Ti2ZnN2 (space group P4mm) | PET-OMAD-S (machine-learned potential) | shear modulus (Hill average) 30.17 GPa | Young's modulus (Hill average) 82.63 GPa | elastic constant C11 196.3 GPa | elastic constant C12 155.3 GPa | elastic constant C13 51.40 GPa | elastic constant C33 121.5 GPa
L12 TiZn3 | SCAN | density of states within about 0.2 eV of the Fermi level 0.712 states/eV per atom | mean Fermi velocity 3.912 10⁵ m/s
rhombohedral Nb2CSi (space group R-3m, No. 166) | GGA-PBEsol | density of states within about 0.2 eV of the Fermi level 0.636 states/eV per atom | mean Fermi velocity 4.452 10⁵ m/s
trigonal Ga3Al3As5Sb (space group P3m1, No. 156), (0001) biaxial strain, ε = +2% | HSE | calculated band gap 0.56 eV
NbSe2, sheet, +2.4% biaxial strain in its plane | GGA-PBEsol | density of states within about 0.2 eV of the Fermi level 0.911 states/eV per atom | energy relative to the unstrained cell 14.14 meV/atom | mean in-plane stress, positive in tension 2.789 N/m
trigonal Al3As2Sb (space group P3m1, No. 156) | DFT-LDA | electron effective mass 0.09 electron masses
cubic InN, (001) biaxial strain, ε = -3% | DFT-LDA | energy relative to the unstrained cell 13.16 meV/atom | mean in-plane stress, positive in tension -4.651 GPa
orthorhombic Na2CdSe2 (space group Ibam, No. 72), cell parameters taken from Na2ZnSe2 | GGA-PBEsol | static dielectric constant 10.9